At the r2SCAN with HSE06 band edges level, P on C's site in B4C (Cm) (site 2a at 0.2 0 0.99, in the growth that favours it most) shows a charge-state +1 formation energy (E<sub>F</sub> at the VB maximum) of 0.63 eV, a charge-state 0 formation energy (E<sub>F</sub> at the VB maximum) of 3.88 eV, a charge-state -1 formation energy (E<sub>F</sub> at the VB maximum) of 6.79 eV, a charge-state -2 formation energy (E<sub>F</sub> at the VB maximum) of 11.04 eV and a charge-state -3 formation energy (E<sub>F</sub> at the VB maximum) of 14.88 eV.
At the r2SCAN with HSE06 band edges level, the N<sub>O</sub> defect in silver fluorosulfate (AgSO<sub>3</sub>F) (P2<sub>1</sub>, monoclinic) (2a site, fractional coordinates 0.06, 0.27, 0.75, growth limit where the defect forms most readily) (remark: further charges may be stable) shows a formation energy (E<sub>F</sub> = E<sub>g</sub>/2) of 2.91 eV.